Computed values

Calculations on an Ag_In center in bixbyite In2O3 (Wyckoff position 24d, coordinated by 6 O at an average distance of 2.19 Å) with r²SCAN yield a distance from the Ag atom to its nearest neighbour, O (charge -1) of 2.12 Å and a displacement of the Ag atom from the lattice site (charge -1) of 0.11 Å. Calculations on an Ag_Ga center in α-Ga2O3 (R-3c) with DD-RSH-CAM yield a distance from the Ag atom to its nearest neighbour, O (charge -1) of 2.07 Å, a displacement of the Ag atom from the lattice site (charge -1) of 0.10 Å, a distance from the Ag atom to its nearest neighbour, O (charge -2) of 2.13 Å and a displacement of the Ag atom from the lattice site (charge -2) of 0.47 Å. Calculations on an Ag_i center in HfO2 (Pca2_1) with r²SCAN (remark: this charge state isn't settled) yield a distance from the Ag atom to its nearest neighbour, O (charge -3) of 2.34 Å. Calculations on an Ag_i center in cubic Y2O3 (Ia-3) with r²SCAN (remark: the guest may have taken a host atom's site; this charge state isn't settled) yield a distance from the Ag atom to its nearest neighbour, O (charge -2) of 2.29 Å.